| formula | system | method | remark | d(Al_ads–Ni_surf), shortest [angstrom] | d(I_ads–Ni_surf), shortest [angstrom] | d(I_ads–Al_surf), shortest [angstrom] | longest intra-adsorbate Al-I bond length [angstrom] |
|---|---|---|---|---|---|---|---|
| AlI₃(ads) on (Al,Ni)-terminated NiAl(110) with PF₃(ads) already present at 3.2 nm⁻² | 0.94 nm² of surface per periodic cell | rev-vdW-DF2 | it may split as it lands | 2.32 | 2.67 | 3.00 | 2.79 |